Within r2SCAN, monoclinic TiSn3S4Te4 in C2, No. 5 (-1.5% biaxial strain in the (100) plane) is found to have a lattice constant a of 13.06 Å, a lattice parameter b of 7.683 Å, a c of 7.605 Å, a D_calc of 5.221 g/cm3, an average distance from each atom to its closest neighbor of 2.624 Å and a minimum first-shell distance around S of 2.396 Å.
Within r2SCAN, monoclinic Ca-Ag-In compound Ca3Ag4In2 in C2/m, No. 12 (+2.4% uniaxial strain along [100]) is found to have a lattice constant a of 11.57 Å, a lattice parameter b of 4.713 Å, a c of 9.103 Å, a D_calc of 5.812 g/cm3, an average distance from each atom to its closest neighbor of 2.922 Å and a minimum first-shell distance around Ca of 3.112 Å.
Measurements on Nb3Si (Pm-3n) find a = 5.12 Å (A15, metastable, made by explosive compression). Measurements on Nb3Si (hexagonal) find a density of 7.8 g/cm³. Within r2SCAN, A15 Nb3Si in Pm-3n, No. 223 is found to have a lattice constant a of 5.095 Å, a D_calc of 7.703 g/cm3, an average distance from each atom to its closest neighbor of 2.623 Å, a minimum first-shell distance around Si of 2.848 Å and a distance from Si to its farthest first-shell neighbor of 2.848 Å.
rhombohedral Ga2Al5P4As3 in R3m, No. 160 was studied in HSE06, where its lattice constant a equals 3.929 Å, its c equals 67.37 Å, its D_calc equals 3.446 g/cm3, its average distance from each atom to its closest neighbor equals 2.390 Å, its minimum first-shell distance around As equals 2.425 Å and its distance from As to its farthest first-shell neighbor equals 2.456 Å.